Computed values

Calculations on P substituting for S (site 1 of 3) in Be2Zn4S3Se3 [P1] (1 in 9) with PBEsol yield a substitutional energy of 2.39 eV.

Calculations on a germanium-on-aluminum substitution (GeAl) (next to 4 P) in trigonal Al3P2As [P3m1] (1 of 12 replaced) with PBE (remark: doubtful) yield a theoretical largest Eg near the Fermi energy of 0.619 eV.

Calculations on a (001)-oriented surface of orthorhombic W2Mo [Fmmm] (d_slab = 20.0 Å) with r2SCAN (remark: doubtful: it includes the strain energy of another functional's geometry) yield a γ_surf of 3.39 J m⁻².

Calculations on a sheet of α-MoO3 [Pnma] (2 layers) with optB88-vdW yield an energy of cleavage of 0.49 J m⁻².

Calculations on rhombohedral Ti2NP [R-3m] with PET-OMAD-S (machine-learned potential) yield an elastic stiffness constant C44 of 123.3 GPa, a Voigt-Reuss-Hill Poisson ratio ν_VRH of 0.277, a vL (polycrystal) of 8.139 km/s, a polycrystalline transverse sound velocity of 4.517 km/s and a Debye characteristic temperature from elastic data of 655.3 K.

With PBEsol+D3, we obtain for the (100) surface of CuBiS2 [Pnma] (15.4 Å film) (remark: doubtful: it includes the strain energy of another functional's geometry) a γ_surf of 0.73 J m⁻².

Calculations on a (10-10)-oriented surface of trigonal HfTi2N3 [P-3m1] (d_slab = 5.3 Å) with LDA (remark: doubtful: it includes the strain energy of another functional's geometry) yield a γ_surf of 3.41 J m⁻².

Calculations on a scandium-on-zirconium substitution (ScZr) (site 1 of 2) in monoclinic HfZr2TiSi4 [Pm] (1 of 8 replaced) with r2SCAN yield a density of electronic states g(E) within roughly 0.4 eV on either side of the Fermi level of 0.330 states/eV per atom.

Calculations on orthorhombic Li6Cl4IBr [Cmmm] with PBEsol yield an average high-frequency dielectric constant of 3.348 and a n∞ (orientational average) of 1.830.

Calculations on a two-dimensional crystal of monoclinic BiSbTe3 [Cm] (2L) with PBE+D3(BJ) yield an energy of cleavage of 0.45 J m⁻².

Calculations on CoNi2Cu [P4mm] with PET-OMat-S (machine-learned potential) (remark: without LO-TO splitting) yield a highest optical phonon frequency at Γ of 283 cm-1.

With PET-OMat-S (machine-learned potential), we obtain for orthorhombic Cu4In3Sn [Pmm2] a heat of formation of 0.02 eV atom⁻¹.

With r2SCAN, we obtain for Zr substituting for Y in rock-salt YN [Fm-3m] (12.5% Zr) a lattice constant a of 4.847 Å, an average distance from the dopant site to its 6 nearest neighbors of 2.344 Å and a change in average atomic volume of -3.020 %.

With PET-OMat-S+D3(BJ) (machine-learned potential), we obtain for a (11-20)-oriented surface of rhombohedral ZnGeN2 [R3m] (d_slab = 6.4 Å) a γ_surf of 1.51 J m⁻².

With BLYP, we obtain for a (11-20)-oriented surface of trigonal CoAl2 [P-3m1] (d_slab = 4.1 Å) a density of electronic states g(E) within roughly 0.2 eV on either side of the Fermi level of 0.958 states/eV per atom, a DOS spin polarization near EF of -44.53 % and a largest atomic spin magnetic moment of 1.401 μ_B.

Calculations on BeTa2 [I4/mcm] with PET-OMAD-S (machine-learned potential) yield a V/N of 14.5 A^3/atom.